Task: estimate the PET-OMAD-S+D3(BJ) (machine-learned potential) result for ZnLi2SiSe2Te2 in C2.
Answer: G_Hill 14.00 GPa, modulus of elasticity (Hill average) 37.55 GPa, Hill-averaged Poisson ratio 0.341, polycrystalline longitudinal sound velocity 3.564 km s⁻¹, polycrystalline transverse sound velocity 1.749 km s⁻¹ and elastic Debye temperature θD 203.8 K

Task: estimate the PET-OMat-S+D3(BJ) (machine-learned potential) result for AlSI in P2_1/m.
Answer: G_Hill 9.01 GPa, modulus of elasticity (Hill average) 22.16 GPa and Hill-averaged Poisson ratio 0.230

Task: estimate the DFT (r2SCAN) result for InSc2SbO6 in R3 (with the lattice vectors of Sc2BiSbO6).
Answer: G_Hill 37.35 GPa, modulus of elasticity (Hill average) 85.12 GPa, elastic stiffness c11 127.1 GPa, elastic stiffness c12 37.54 GPa and elastic stiffness c13 -7.50 GPa

Task: estimate the MACE-MPA-0 (machine-learned potential) result for Ni2Pt2CoFe3 in Pmmm.
Answer: G_Hill 96.17 GPa, modulus of elasticity (Hill average) 249.9 GPa, Hill-averaged Poisson ratio 0.299, polycrystalline longitudinal sound velocity 5.301 km s⁻¹, polycrystalline transverse sound velocity 2.836 km s⁻¹ and elastic Debye temperature θD 403.8 K

Q: What does LDA+U give for gamma-CuBr in F-43m?
A: The G_Hill is 12.64 GPa, the modulus of elasticity (Hill average) is 35.30 GPa, the elastic stiffness c11 is 65.99 GPa, the elastic stiffness c12 is 52.34 GPa and the elastic stiffness c44 is 19.07 GPa.
Experiment gives it a C11 of 43.5 GPa, a C12 of 34.9 GPa and a C44 of 14.7 GPa.

Q: What does DFT-PBEsol give for RbAgSiCl6 in P312?
A: The G_Hill is 4.80 GPa, the modulus of elasticity (Hill average) is 13.12 GPa, the elastic stiffness c11 is 30.92 GPa, the elastic stiffness c12 is 21.60 GPa and the elastic stiffness c13 is 10.29 GPa.

Task: estimate the PET-MAD-S 1.6 (machine-learned potential) result for CaCu2SiSe3Te in Amm2 (Cm order with 41% unlike pairs).
Answer: G_Hill 17.83 GPa, modulus of elasticity (Hill average) 48.19 GPa, maximum zone-centre phonon frequency ω_max of the modelled cell 424.5 cm-1, E − E(Cm order, 54% unlike pairs) 7.881 meV/atom, Hill-averaged Poisson ratio 0.351 and polycrystalline longitudinal sound velocity 4.030 km s⁻¹

Q: What does MACE-MPA-0+D3(BJ) (machine-learned potential) give for InZnPS in R3m?
A: The G_Hill is 26.57 GPa, the modulus of elasticity (Hill average) is 70.58 GPa, the elastic stiffness c11 is 108.3 GPa, the elastic stiffness c12 is 48.39 GPa, the elastic stiffness c13 is 43.14 GPa and the elastic stiffness c33 is 131.8 GPa.

Task: estimate the MACE-MPA-0 (machine-learned potential) result for ZnFeMnW in F-43m.
Answer: G_Hill 63.85 GPa, modulus of elasticity (Hill average) 173.0 GPa, elastic stiffness c11 238.9 GPa, elastic stiffness c12 179.2 GPa, elastic stiffness c44 105.6 GPa and Hill-averaged Poisson ratio 0.355

Q: What does PET-OMAD-S (machine-learned potential) give for Ag3Pt in Pm-3m?
A: The G_Hill is 43.09 GPa, the modulus of elasticity (Hill average) is 117.6 GPa, the structural energy difference relative to the I4/mmm form is -10.00 meV/atom, the Hill-averaged Poisson ratio is 0.364, the polycrystalline longitudinal sound velocity is 3.882 km s⁻¹ and the polycrystalline transverse sound velocity is 1.793 km s⁻¹.

Q: What does PET-OMat-S (machine-learned potential) give for TiPt4Al3 in P4/mmm?
A: The G_Hill is 40.38 GPa, the modulus of elasticity (Hill average) is 112.8 GPa, the elastic stiffness c11 is 208.2 GPa, the elastic stiffness c12 is 201.8 GPa, the elastic stiffness c13 is 115.7 GPa and the elastic stiffness c33 is 358.6 GPa.

Task: estimate the PET-OMat-S (machine-learned potential) result for Hf3Si3N8 in R3.
Answer: G_Hill 78.60 GPa, modulus of elasticity (Hill average) 203.0 GPa, elastic stiffness c11 234.4 GPa, elastic stiffness c12 100.4 GPa, elastic stiffness c13 112.7 GPa and elastic stiffness c33 377.9 GPa

Task: estimate the PET-MAD-S 1.6 (machine-learned potential) result for V2Pt3 in Immm.
Answer: G_Hill 100.8 GPa, modulus of elasticity (Hill average) 264.2 GPa, Hill-averaged Poisson ratio 0.310, polycrystalline longitudinal sound velocity 4.787 km s⁻¹, polycrystalline transverse sound velocity 2.512 km s⁻¹ and elastic Debye temperature θD 344.8 K

Q: What does PET-OMat-S (machine-learned potential) give for AlAgY in C2/m?
A: The G_Hill is 31.84 GPa, the modulus of elasticity (Hill average) is 83.27 GPa, the structural energy difference relative to the Imm2 form is 29.72 meV/atom, the Hill-averaged Poisson ratio is 0.308, the polycrystalline longitudinal sound velocity is 4.488 km s⁻¹ and the polycrystalline transverse sound velocity is 2.365 km s⁻¹.

Task: estimate the MACE-MPA-0 (machine-learned potential) result for SnCo3Fe2 in P-3m1.
Answer: G_Hill 78.89 GPa, modulus of elasticity (Hill average) 208.1 GPa, elastic stiffness c11 330.2 GPa, elastic stiffness c12 136.0 GPa, elastic stiffness c13 115.3 GPa and elastic stiffness c33 330.8 GPa

Q: What does MACE-MPA-0 (machine-learned potential) give for BaLa2FeO6 in R-3?
A: The G_Hill is 24.53 GPa, the modulus of elasticity (Hill average) is 64.48 GPa, the elastic stiffness c11 is 152.5 GPa, the elastic stiffness c12 is 65.15 GPa, the elastic stiffness c13 is 8.12 GPa and the elastic stiffness c33 is 90.67 GPa.

Q: What does PET-OMat-S (machine-learned potential) give for Rh5Y2P2 in P4/mmm?
A: The G_Hill is 80.39 GPa, the modulus of elasticity (Hill average) is 202.7 GPa, the elastic stiffness c11 is 244.7 GPa, the elastic stiffness c12 is 84.28 GPa, the elastic stiffness c13 is 97.31 GPa and the elastic stiffness c33 is 224.6 GPa.

Task: estimate the SevenNet-0 (machine-learned potential) result for Mn3PbGe2 in P6/mmm.
Answer: G_Hill 45.91 GPa, modulus of elasticity (Hill average) 117.0 GPa, elastic stiffness c11 134.7 GPa, elastic stiffness c12 43.81 GPa, elastic stiffness c13 64.53 GPa and elastic stiffness c33 175.4 GPa

Task: estimate the SevenNet-0 (machine-learned potential) result for Tl5Cu in P4/mmm.
Answer: G_Hill 2.26 GPa, modulus of elasticity (Hill average) 6.63 GPa, elastic stiffness c11 40.17 GPa, elastic stiffness c12 31.57 GPa, elastic stiffness c13 26.20 GPa and elastic stiffness c33 30.21 GPa

Q: What does PET-OMat-S (machine-learned potential) give for Ag2Ni3Rh in Amm2?
A: The G_Hill is 46.21 GPa, the modulus of elasticity (Hill average) is 126.0 GPa, the Hill-averaged Poisson ratio is 0.363, the polycrystalline longitudinal sound velocity is 4.631 km s⁻¹, the polycrystalline transverse sound velocity is 2.149 km s⁻¹ and the elastic Debye temperature θD is 301.3 K.

Task: estimate the SevenNet-0 (machine-learned potential) result for Zr3Ge2SiN8 in R3m.
Answer: G_Hill 70.72 GPa, modulus of elasticity (Hill average) 190.5 GPa, elastic stiffness c11 294.3 GPa, elastic stiffness c12 167.1 GPa, elastic stiffness c13 144.7 GPa and elastic stiffness c33 370.9 GPa

Q: What does PET-MAD-S 1.6 (machine-learned potential) give for Ag2LiSbCl6 in R3?
A: The G_Hill is 7.33 GPa, the modulus of elasticity (Hill average) is 20.33 GPa, the elastic stiffness c11 is 40.50 GPa, the elastic stiffness c12 is 25.65 GPa, the elastic stiffness c13 is 25.48 GPa and the elastic stiffness c33 is 35.64 GPa.

Q: What does PET-OMat-S (machine-learned potential) give for CuGe2SeTe2 in Imm2?
A: The G_Hill is 15.55 GPa, the modulus of elasticity (Hill average) is 39.78 GPa, the Hill-averaged Poisson ratio is 0.279, the polycrystalline longitudinal sound velocity is 2.958 km s⁻¹, the polycrystalline transverse sound velocity is 1.638 km s⁻¹ and the elastic Debye temperature θD is 183.6 K.

Q: What does CHGNet 0.3.0 (machine-learned potential) give for rock-salt LaN in Fm-3m?
A: The G_Hill is 35.56 GPa, the modulus of elasticity (Hill average) is 98.69 GPa, the elastic stiffness c11 is 173.6 GPa, the elastic stiffness c12 is 132.5 GPa, the elastic stiffness c44 is 51.32 GPa and the Hill-averaged Poisson ratio is 0.388.

Task: estimate the PET-OMAD-S (machine-learned potential) result for GaAuSc in C2/m.
Answer: G_Hill 38.57 GPa, modulus of elasticity (Hill average) 102.9 GPa, structural energy difference relative to the P-6m2 form 29.47 meV/atom, Hill-averaged Poisson ratio 0.334, polycrystalline longitudinal sound velocity 4.009 km s⁻¹ and polycrystalline transverse sound velocity 2.000 km s⁻¹

Task: estimate the SevenNet-0 (machine-learned potential) result for CoSn in Pm-3m.
Answer: G_Hill 7.84 GPa, modulus of elasticity (Hill average) 23.07 GPa, elastic stiffness c11 149.3 GPa, elastic stiffness c12 126.1 GPa, elastic stiffness c44 6.00 GPa and Hill-averaged Poisson ratio 0.471

Q: What does MACE-MPA-0 (machine-learned potential) give for Rh5Cu4 in I4/mmm?
A: The G_Hill is 67.42 GPa, the modulus of elasticity (Hill average) is 180.0 GPa, the elastic stiffness c11 is 282.8 GPa, the elastic stiffness c12 is 110.8 GPa, the elastic stiffness c13 is 154.0 GPa and the elastic stiffness c33 is 233.7 GPa.

Task: estimate the PET-OMAD-S (machine-learned potential) result for IrTi5 in P4/mmm.
Answer: G_Hill 44.34 GPa, modulus of elasticity (Hill average) 118.7 GPa, structural energy difference relative to the C2/m form 61.69 meV/atom, Hill-averaged Poisson ratio 0.339, polycrystalline longitudinal sound velocity 4.906 km s⁻¹ and polycrystalline transverse sound velocity 2.424 km s⁻¹

Q: What does DFT-PBEsol give for Sr2PbSb2 in Cmc21?
A: The G_Hill is 13.57 GPa, the modulus of elasticity (Hill average) is 35.68 GPa, the Hill-averaged Poisson ratio is 0.315, the polycrystalline longitudinal sound velocity is 2.876 km s⁻¹ and the polycrystalline transverse sound velocity is 1.495 km s⁻¹.

Q: What does PET-MAD-S 1.6 (machine-learned potential) give for AlGa2Sb2P in Imm2?
A: The G_Hill is 35.56 GPa, the modulus of elasticity (Hill average) is 88.77 GPa, the Hill-averaged Poisson ratio is 0.248, the empirically estimated Vickers hardness is 5.370 GPa, the polycrystalline longitudinal sound velocity is 4.736 km s⁻¹ and the polycrystalline transverse sound velocity is 2.741 km s⁻¹.

Task: estimate the MACE-MPA-0 (machine-learned potential) result for MgZrCuRh in P-42m.
Answer: G_Hill 35.00 GPa, modulus of elasticity (Hill average) 94.14 GPa, elastic stiffness c11 130.5 GPa, elastic stiffness c12 86.47 GPa, elastic stiffness c13 85.79 GPa and elastic stiffness c33 134.0 GPa

Q: What does MACE-MPA-0 (machine-learned potential) give for In2Al5P5N2 in R3m?
A: The G_Hill is 17.71 GPa, the modulus of elasticity (Hill average) is 49.73 GPa, the elastic stiffness c11 is 96.52 GPa, the elastic stiffness c12 is 84.92 GPa, the elastic stiffness c13 is 59.56 GPa and the elastic stiffness c33 is 188.4 GPa.